Simulation summary

monoclinic GeMoO2 in P2/c was studied in r2SCAN+U, where its G equals 28 GPa and its modulus of elasticity in tension equals 78 GPa.
tetragonal BaNiGe3 in I4mm was studied in r2SCAN meta-GGA, where its mass density equals 6.77 g/cm³, its E_compound − E_competing phases equals 41 meV/atom, its energy of cohesion equals 4.10 eV atom⁻¹ and its density of states at the Fermi energy equals 0.36 per eV per atom.
Within PBEsol+DMFT at 600 K with a fixed double counting, paramagnetic, orthorhombic V6W5Ir in Immm is found to have a calculated paramagnetic-phase band gap from dynamical mean-field theory of 0.0 eV, a mass renormalisation factor within DMFT of 1.10, a DMFT electronic specific heat coefficient per formula unit of 14.5 mJ/(mol K²), a largest instantaneous local magnetic moment along one axis from DMFT of 1.78 μ_B and a maximum persistent local magnetic moment along one axis in the paramagnetic state (DMFT) of 0.10 μ_B.
HfBi in Cmcm was studied in r2SCAN+rVV10, where its mass density equals 13.25 g/cm³, its E_compound − E_competing phases equals -18 meV/atom, its energy of cohesion equals 4.90 eV atom⁻¹ and its density of states at the Fermi energy equals 0.47 per eV per atom.